Calculations on Sb_N in AlN (aluminum nitride) (charge +3, spin 3/2, about C3v symmetry, nucleus: N with 4 Al at 1.87 to 1.93 Å, 2.93 Å from the atom with the most spin, mean of 3 alike) with r²SCAN on HSE06 geometries (remark: the ground state is unsure; in a test radical the isotropic part was over 25% off the all-electron value) yield a ¹⁴N isotropic hyperfine coupling constant of 7.64 MHz and a ¹⁴N dipolar HFCC A_dip (A∥ = A_iso + 2A_dip) of 2.51 MHz.
With r²SCAN on HSE06 geometries, we obtain for Re_Si in beta-silicon nitride (space group P6_3/m, No. 176) (charge +2, spin 1/2, about Cs symmetry, nucleus: N with 2 Si at 1.78 to 1.80 Å and 1 Re at 1.84 Å, 1.84 Å from the atom with the most spin, mean of 2 alike) (remark: in a test radical the isotropic part was over 25% off the all-electron value) a ¹⁴N isotropic hyperfine coupling constant of -2.38 MHz and a ¹⁴N dipolar HFCC A_dip (A∥ = A_iso + 2A_dip) of 1.88 MHz.
With r²SCAN on HSE06 geometries, we obtain for B on Ga's site next to In on Ga's site in wurtzite GaN (space group P63mc) (charge +1, spin 1/2, about C1 symmetry, nucleus: N with 4 Ga at 1.95 Å, 2.98 Å from the atom with the most spin) (remark: in a test radical the isotropic part was over 25% off the all-electron value) a ¹⁴N isotropic hyperfine coupling constant of 5.10 MHz and a ¹⁴N dipolar HFCC A_dip (A∥ = A_iso + 2A_dip) of 2.86 MHz.